DFT results

crystal; space group; case; functional; remark; result
monoclinic hafnium dioxide; -; Se incorporated on the O sublattice (Se_O), ground-state structure at each charge state q; DFT-r2SCAN; not checked against measurements; "lowest eigenvalue of the elastic dipole tensor in charge state +2, with the Fermi level at the VBM (positive for lattice expansion) 8.1 eV; intermediate principal double-force moment of the defect (elastic dipole, positive = expansive), charge +2, Fermi level at the top of the valence band 13.9 eV; P1 in the +2 charge state for EF = Ev (elastic dipole principal values ordered P1 ≥ P2 ≥ P3, positive for dilatation of the crystal) 21.5 eV"
α-aluminium oxide; R-3c; C incorporated on the O sublattice paired with the O vacancy (C_O–V_O), at the lowest point of the migration energy curve; DFT-PBEsol; "a rival form or path lies close; not checked against measurements"; "lowest eigenvalue of the elastic dipole tensor in charge state -2, with the Fermi level at the VBM (positive for lattice expansion) 5.0 eV; intermediate principal double-force moment of the defect (elastic dipole, positive = expansive), charge -2, Fermi level at the top of the valence band 19.8 eV; P1 in the -2 charge state for EF = Ev (elastic dipole principal values ordered P1 ≥ P2 ≥ P3, positive for dilatation of the crystal) 22.4 eV"